compound, symmetry, system, theory, result
tetragonal RbCdIn₂Br₅, "I4/mcm, No. 140", -, r2SCAN+rVV10, per-atom electron population of the occupied In(5p) states 0.9; per-atom electron population of the occupied Br(4p) states 5.5; centroid of the occupied Br 4p PDOS (E_VBM = 0) -2.68 eV
Zr4GaC2Bi, P-6m2, -, r²SCAN, mean atoms-in-molecules (AIM) charge on Zr 1.61 e; mean atoms-in-molecules (AIM) charge on Ga -1.10 e; mean atoms-in-molecules (AIM) charge on C -2.22 e; mean atoms-in-molecules (AIM) charge on Bi -0.91 e
BiInTe3, P21/m, -, r2SCAN+rVV10, effective mass of electrons at an angle of 4° to the normal of the (100) plane 0.13 m0; effective electron mass in the b direction 0.26 m0; me* at 4° from c 1.8 m0
tetragonal CoF₃ (cobalt(III) fluoride), "I4/mcm, No. 140", -, r2SCAN+U, average Bader volume of Co 7.1 Å^3; average Bader volume of F 14.7 Å^3
hexagonal Y₁₀Sb₃Te₃, "P-62m, No. 189", 121Sb Mössbauer spectrum, r2SCAN+rVV10, isomer shift (IS) at the Sb site relative to InSb 1.82 mm/s; e²qQ for Sb -1.95 mm/s; antimony electric field gradient (Vzz) 4.45 ×10²¹ V/m²; ηQ(Sb) 0.36
Na2ThSnTe4, P2/m, -, r2SCAN + spin-orbit coupling, VB spin splitting 0.00 meV; spin-splitting coefficient αVB 0.00 eV Å; spin-splitting energy ΔE (CB) 0.00 meV; spin-splitting parameter α of the conduction band 0.00 eV Å
LaCu2CmO4, P-3m1, -, r²SCAN, minimum Cu–O interatomic distance 1.80 Å; dNN(Cm–O) 2.40 Å; minimum La–O interatomic distance 2.43 Å
orthorhombic Ag₃Al₅, "Amm2, No. 38", -, r²SCAN, Drude plasma frequency 6.74 eV; RMS Fermi velocity 9.92 ×10⁵ m/s; ρ0λ product 11.8 ×10⁻¹⁶ Ω m²; minimum plasma frequency 6.47 eV; maximum plasma frequency 7.14 eV; product of resistivity and electron mean free path along the most favourable axis 10.4 ×10⁻¹⁶ Ω m²
tetragonal ZnInGa₃, "I4mm, No. 107", -, r²SCAN, per-atom electron population of the occupied Ga(4s) states 1.2; EF-referenced center of mass of the occupied Ga 4s partial DOS -6.07 eV; per-atom electron population of the occupied Ga(4p) states 2.2; EF-referenced center of mass of the occupied Ga 4p partial DOS -3.95 eV
orthorhombic LaCo₂Ga₂, "Fmmm, No. 69", -, r²SCAN, mean atoms-in-molecules (AIM) charge on La 1.46 e; mean atoms-in-molecules (AIM) charge on Co -0.54 e; mean atoms-in-molecules (AIM) charge on Ga -0.19 e
monoclinic AuInSe₂, "C2, No. 5", -, r2SCAN+rVV10, minimum Au–Se interatomic distance 2.42 Å; minimum In–Se interatomic distance 2.59 Å
monoclinic Sb₂Te₃ (antimony tritelluride), "C2/m, No. 12", -, r2SCAN shifted to the HSE06 gap + spin-orbit coupling, theoretical energy difference ΔE (absorption onset minus band gap) 0.09 eV; photon energy hν at the 10 per micron onset of direct absorption 1.03 eV; 589 nm absorption coefficient due to k-conserving transitions 78 per μm; theoretical maximum power conversion efficiency of a 0.5 μm thick solar cell from direct absorption 9.7 %